We ran HSE06 on r2SCAN geometries on an O atom (bonded to 2 In and 2 Zn; 2.97 Å from the defect) at an O vacancy holding two H (charge +2; as one H on metal and a hydroxyl; the missing O was bonded to 4 Zn; nearest metals Zn at 1.7 Å, Zn at 2.0 Å, Zn at 2.2 Å, Zn at 2.6 Å and In at 3.1 Å) in indium zinc oxide (amorphous, 1 In per 5 Zn) (remark: such values missed their lab check; a learned potential made the glass; includes a lasting rearrangement of the glass) and found that its quadrupole coupling C_Q of ¹⁷O is 2.52 MHz.

When gaseous Co(Me-amd)(CH3) (Me-amd: N,N'-dimethylacetamidinate) is calculated with ωB97M-V//ωB97X-D3(BJ), the ground-state spin multiplicity is 4.

We ran HSE06 on the Si–Al complex (Si_{Y}–Al_{Y}) in bixbyite yttrium oxide (charge 0, spin 1/2, on the Y site with 6 O at a mean 2.28 Å and the Y site with 6 O at a mean 2.28 Å, about C1 symmetry, nucleus: Si with 4 O at 1.66 to 1.69 Å, part of the defect, 3.81 Å from the atom with the most spin) (remark: this charge is never the stable one) and found that its net spin on the atom (in its Voronoi cell) is 0.005 electrons, its net s spin on the atom (in its PAW sphere) is 0.002 electrons and its net p spin on the atom (in its PAW sphere) is 0.002 electrons.

When an O vacancy with 2 H atoms added near the interface between Al2O3 and GaN(0001) (depth 1.1 Å in a-Al2O3 from interface 1 with the Ga face (0001) of GaN) is calculated with r²SCAN (remark: one site in one model; includes a wider rearrangement of the stack; a lower structure may be missing; the passivant doesn't stay bonded at the defect; not checked against measurements), the binding energy (positive if bound) relative to 2 separate atoms of interstitial H 5.1 Å into the amorphous Al2O3 (Fermi level at the VBM of GaN) is -3.25 eV.

When zinc blende ZnO with Sn on 2.08% of the cation sites and compensating vacancies on 2.08% of the cation sites (stress-free, one quasi-random Zn46SnO48 cell) is calculated with r2SCAN+rVV10, the effective coordination number of Zn is 4.0, the mean bond length of Zn is 1.964 Å, the effective coordination number of Sn is 4.0, the mean bond length of Sn is 1.969 Å, the effective coordination number of O is 3.9 and the mean bond length of O is 1.965 Å.

When the electrode reaction [WOF3(OH)(H2O)]⁻ + H⁺ + e⁻ ⇄ [WF3(OH)2(H2O)]⁻ (aqueous) is calculated with r2SCAN-D4/SMD//B3LYP-D4 with no outer waters (remark: the same calculation in ωB97M-V/SMD missed its lab check; the method's mean absolute error on like measurements is 0.26 V; a species may have a lower form), the standard reduction potential vs SHE is -1.29 V.

We ran HSE06 on r2SCAN geometries on a Zn atom (bonded to 4 O at 1.89 to 2.05 Å) in gallium zinc oxide (amorphous, 1 Ga per 2 Zn) (defect-free, melt-quenched sample 7) (remark: such values missed their lab check; a learned potential made the glass) and found that its quadrupole coupling C_Q of ⁶⁷Zn is 21.1 MHz.

We ran r²SCAN on the F–C complex (F_{C}–C_{Si}) in 4H-silicon carbide (4H polytype, charge +2, Cs symmetry, local vibrational mode: the highest of 3, mostly of atoms other than the defect's C and F, in a phonon gap) (remark: its lab check passed, but had no case like this) and found that its harmonic wavenumber is 708 cm-1, its harmonic wavenumber (¹³C in place of ¹²C at the defect's C) is 706 cm-1 and its harmonic wavenumber (¹³C in place of ¹²C at a C 1.57 Å from the defect's C) is 700 cm-1.

When a C atom (bonded to H and 2 C, and to Ru of the surface; C-C 1.44 to 1.48 Å, C-surface Ru 2.17 Å; one of 2 alike) of intact adsorbed Mo(C6H6)2 on adsorbate-free Ru (0001) facet (coverage = 0.99/nm2) is calculated with r2SCAN on r2SCAN+rVV10 geometries (remark: partly dissociated, with a bond stretched by over 18%; at best metastable, as a reacted form is lower), the Bader charge of C (ground state) is -0.09 e, the Bader charge of C (with the core hole, counting its charge) is -1.14 e, the adsorbate's gain of Bader electrons with the core hole (which overstates the charge transfer) is 0.92 and the range of the initial-state C 1s shifts over the like atoms (highest less lowest) is 0.18 eV.

When gaseous VEt3(OH)⁻ (triplet, anion of: triethyl(hydroxo)vanadium) is calculated with ωB97X-D3(BJ), the Hirshfeld charge on the V atom is 0.33 e, the Hirshfeld charge on each ethyl ligand is -0.34 e, the Hirshfeld charge on the hydroxo ligand is -0.32 e, the Hirshfeld spin population on the V atom is 1.88, the Hirshfeld spin population on each ethyl ligand is 0.02 and the Hirshfeld spin population on the hydroxo ligand is 0.04.

When platinum dialuminide [Fm-3m] (fluorite type, confining pressure 4 GPa, shear on (001) toward [110], other stresses free to relax, stress and strain taken from the pressurized cell) is calculated with RPBE (remark: past the peak, where the crystal may have given way; past the first instability in r2SCAN), the true shear stress (at 32.4% shear strain) is 6.43 GPa.

When Si on C's site near the interface of nitrided SiO2 on the polar faces of 4H-SiC (0.4 Å into the 4H-SiC from interface 2, the C face, (000-1), of 4H-SiC against nitrided SiO2, at a site bonded to 1 O + 3 Si) is calculated with HSE06 (remark: one site in one model), the net spin moment (charge state +1) is 1 μB, the length of the Si atom's shortest bond, to O (charge state +1) is 1.590 Å, the intrinsic atomic orbital (IAO) charge of the Si atom (charge state +1) is 0.55 e and the largest Hirshfeld spin of one atom, on Si (charge state +1) is 0.18 μB.

We ran r2SCAN+rVV10 on the reaction Ga(CH3COO)* + Cl* + CH3COOH(g) → Ga(CH3COO)2* + HCl(g) at a top Ga atom (originally bonded to 3 N and 2 Cl) on GaN(0001) with 75 % Cl coverage relative to top-layer Ga (cell area 1.05 nm²) (remark: not checked against measurements; a state may be metastable; the polar slab has an unscreened field) and found that its reaction energy of the ligand's uptake is 3.06 eV.

When the reaction N-AlMe2* + NH2 → N-AlMe(NH2)* + Me (ligand's substitution by a radical; following N-H* + AlMe3 → N-AlMe2* + CH4; the grafted Al is bonded to one N and one NH2 of the surface) on AlN(10-10) with NH2 on every surface Al and H on every surface N, one per atom (surface supercell of 0.93 nm²) is calculated with transition-state theory on ωB97M-V//r2SCAN+rVV10 (remark: not checked against measurements), the log10 of the rate constant of crossing the barrier in s⁻¹ (from the adsorbed state, 300 °C) is 2.5 and the log10 of the rate constant of crossing the barrier in s⁻¹ (from the adsorbed state, 400 °C) is 4.0.

When the reaction WCl* → W* + Cl* on Si-terminated tetragonal WSi2(112) precovered with 12.1 Si per nm² (1.24 nm² cell) is calculated with rev-vdW-DF2 (remark: the surface itself rearranges), the W-Cl distance in the transition state (breaking bond) is 3.22 Å, the magnitude of the transition state's imaginary frequency (rigid slab) is 78 cm-1, the net Bader charge on the adsorbate in the transition state is -0.56 e and the zero-point correction to the forward barrier is -0.01 eV.

When an In atom (bonded to 5 O; 3.27 Å from the defect) at an O vacancy (charge 0; the missing O was bonded to 1 In and 3 Zn; nearest metals In at 1.7 Å, Zn at 1.8 Å, Zn at 2.1 Å, Zn at 2.5 Å and In at 3.3 Å) in indium zinc oxide (amorphous, 1 In per 3 Zn) is calculated with r²SCAN (remark: not checked against measurements; a learned potential made the glass; it may ionize in a larger cell; with the core hole its sign may differ), the initial-state In 1s binding-energy shift (relative to its element's mean in the defect-free film) is 0.40 eV and the initial-state In 1s binding-energy shift (relative to the same atom without the defect) is 0.26 eV.

When the reaction Si-O + H2S → Si-SH + H-O of one molecule with one Si-O bond in glassy Si2N2O (attacked Si centre linked to 3 O and 1 N, at one 1.63 Å bond selected for a low-lying TS and product, leaving O shared by 2 Si at an angle of 120°) is calculated with PBE0-D3(BJ) on r2SCAN+rVV10 geometries (remark: a learned potential made the glass), the calculated gap of the cell at Γ (before the molecule comes) is 5.91 eV and the calculated gap of the cell at Γ (with the molecule beside it, before it reacts) is 5.95 eV.

We ran r²SCAN on Zr substituting for Si at an undissociated 60° dislocation in silicon [Fd-3m] (Burgers vector 1/2⟨110⟩, line along ⟨110⟩, glide plane (111), core structure: glide set, with a 5/7 ring and its core atoms paired along the line, one defect per 15.4 Å of line) (remark: this method missed its lab check) and found that its binding energy to the dislocation (positive if they attract, Fermi level 0.21 eV above the valence band) is 1.70 eV and its binding energy to the dislocation (positive if they attract, Fermi level 0.34 eV above the valence band) is 1.69 eV.

We ran DLPNO-CCSD(T)/CBS//B3LYP-D4 plus ωB97M-V/SMD solvation on the Si-Si cleavage reaction between F⁻(aq) and the SiH2F-SiH3 cluster model of silicon (associative attack at 1 molar etchant, with 3 more water molecules included explicitly) (remark: this method missed its lab check; rough, as its top isn't a saddle) and found that its log10 of the Eyring rate per bond in s⁻¹ (25 °C, 1 mol/L of etchant) is 1.7.

When Si on Ga's site next to interstitial H in zinc-blende GaP [F-43m] (charge 0, C3v symmetry) is calculated with HSE06 at r2SCAN's lattice, the bond length Si-H (at the defect, 64-site cell, one k-point) is 1.540 Å.

When Si on C's site next to interstitial C in C [Fd-3m] (charge +1, spin 1/2, about Cs symmetry, nucleus: C with 3 C at 1.30 to 1.40 Å, part of the defect, 1.3 Å from the atom with the most spin) is calculated with HSE06, the principal ¹³C hyperfine value (smallest in size) is -16.7 MHz, the principal ¹³C hyperfine value (middle in size) is -19.8 MHz, the principal ¹³C hyperfine value (largest in size) is -25.0 MHz and the core-polarization part of the isotropic ¹³C hyperfine coupling is 0.79 MHz.

We ran harmonic transition-state theory on RPBE//rev-vdW-DF2 on the reaction Ni(CH2CHCH2)(Cp)* → Ni(CH2CHCH2)* + (Cp)* on Ni-terminated δ-Ni2Si(100) (axes b < a < c) precovered with 3.8 Cl per nm² (A = 1.05 nm²) (remark: the layer rearranges into a higher form than its reference, and a lower one may exist; close to its periodic image, so may depend on the cell's size; DFT didn't follow the whole path; may be too fast, as any rise to the separated fragments isn't counted; the reactant is unbound in this method, so this means little) and found that its log10 of the forward rate constant in s⁻¹ (200 °C) is 9.8, its log10 of the forward rate constant in s⁻¹ (300 °C) is 10.5 and its log10 of the forward rate constant in s⁻¹ (400 °C) is 10.9.

When Re migration along a Σ3 [1-10](112) symmetric tilt boundary of bcc-Mo is calculated with PBEsol (remark: the same calculation in r2SCAN missed its lab check), the activation energy including any defect formation (along [1-10]) is 4.13 eV, the activation energy including any defect formation (along [11-1]) is 3.95 eV, the activation energy in the easiest direction minus the bulk's is -0.36 eV and the activation energy in the easiest direction minus the bulk's, plus the segregation energy is -0.51 eV.

We ran r²SCAN on an O atom (bonded to 1 In, 1 Ga and 2 Zn; 3.07 Å from the defect) at an O vacancy (charge +2; the missing O was bonded to 1 In, 1 Ga and 2 Zn; nearest metals Ga at 2.0 Å, Zn at 2.1 Å, Zn at 2.5 Å, In at 2.7 Å and Ga at 3.5 Å) in a-In–Ga–Zn–O with cation ratio In:Ga:Zn = 1:3:2 (remark: such values missed their lab check; a learned potential made the glass; includes a lasting rearrangement of the glass) and found that its quadrupole coupling C_Q of ¹⁷O is 2.20 MHz and its field-gradient asymmetry η is 0.87.